r2SCAN gives an In atom (bonded to 4 O; to 5 O without the defect; 2.78 Å from the defect) at an O vacancy holding one H (charge +1; as H on metal; the missing O was bonded to 2 In, 1 Ga and 1 Zn; nearest metals In at 2.0 Å, Zn at 2.1 Å, Ga at 2.2 Å, In at 2.8 Å and Zn at 3.2 Å) in amorphous InGaZnO4 (remark: such values missed their lab check, which had only other elements; a learned potential made the glass; the sign means little, as η is near 1) a quadrupole coupling constant C_Q of ¹¹⁵In of 237 MHz and a η (EFG) of 0.93.